Computed values

formula & symmetry & method & formation energy [eV per atom] \\
\hline
TaSi$_3$Ge$_4$ & P$\bar{4}$3m & PET-OMat-S (machine-learned potential) & 0.40 \\